Calculations on Li₄O₆TaY (C2, monoclinic) with r2SCAN shifted to the HSE06 gap yield a RI (λ = 589 nm, ⊥ ab plane) of 1.86, a refractive index along the a axis at 589 nm of 1.92 and a b-axis refractive index at 589 nm of 1.93.
Calculations on GdWO4I (C2/m) with r2SCAN shifted to the HSE06 gap yield a b-axis refractive index at 589 nm of 2.02, a n at 589 nm along the indicatrix axis 22° from the crystallographic c axis of 2.19 and a 589 nm refractive index along an indicatrix axis inclined at 39° to a of 2.24.
With r2SCAN+rVV10 shifted to the HSE06 gap, we obtain for Ba₅Bi₄ (Cmce, orthorhombic) a refractive index along the a axis at 589 nm of 3.83, a b-axis refractive index at 589 nm of 3.67 and an index of refraction along c at a wavelength of 589 nm of 3.76.
Calculations on CaCrH₅ (Pnma, orthorhombic) with r2SCAN shifted to the HSE06 gap yield a refractive index along the a axis at 589 nm of 2.60, a b-axis refractive index at 589 nm of 2.84 and an index of refraction along c at a wavelength of 589 nm of 2.79.
With r2SCAN shifted to the HSE06 gap, we obtain for CsF₆Pb₂Rb (Amm2, orthorhombic) a refractive index along the a axis at 589 nm of 1.69, a b-axis refractive index at 589 nm of 1.69 and an index of refraction along c at a wavelength of 589 nm of 1.67.
With r2SCAN shifted to the HSE06 gap, we obtain for K₂Na₂Nb₂O₁₃Sm₄ (C2/c, monoclinic) a n at 589 nm along the indicatrix axis 51° from the crystallographic c axis of 1.91, a 589 nm refractive index along an indicatrix axis inclined at 25° to a of 1.92 and a b-axis refractive index at 589 nm of 1.92.
Calculations on F₃OSb (P4₂/mnm, tetragonal) with r2SCAN+rVV10 shifted to the HSE06 gap yield a RI at 589 nm (polarization ⊥ c) of 1.60 and an index of refraction along c at a wavelength of 589 nm of 1.67.
With r2SCAN+rVV10 shifted to the HSE06 gap, we obtain for BeTe₂Zn (Cm, monoclinic) a b-axis refractive index at 589 nm of 2.82, a n at 589 nm along the indicatrix axis 20° from the crystallographic c axis of 2.84 and a 589 nm refractive index along an indicatrix axis inclined at 48° to a of 2.87.
Calculations on CeK₂SrTe₄ (P2/m, monoclinic) with r2SCAN+rVV10 shifted to the HSE06 gap yield a refractive index at 589 nm nearly parallel to a* of 2.93, a n at 589 nm along the indicatrix axis 8° from the crystallographic c axis of 2.91 and a b-axis refractive index at 589 nm of 3.26.
With r2SCAN shifted to the HSE06 gap, we obtain for F₄K₂Ra (I4₁/amd, tetragonal) a RI at 589 nm (polarization ⊥ c) of 1.46 and an index of refraction along c at a wavelength of 589 nm of 1.47.
With r2SCAN shifted to the HSE06 gap, we obtain for Zn2NpO2(PO4)2 (C2/m) a refractive index at 589 nm nearly normal to the ab plane of 1.80, a b-axis refractive index at 589 nm of 1.91 and a 589 nm refractive index along an indicatrix axis inclined at 9° to a of 1.91.
With r2SCAN shifted to the HSE06 gap, we obtain for M-fergusonite lutetium niobate a b-axis refractive index at 589 nm of 2.12, a refractive index at 589 nm nearly parallel to a* of 2.16 and a n at 589 nm along the indicatrix axis 7° from the crystallographic c axis of 2.25.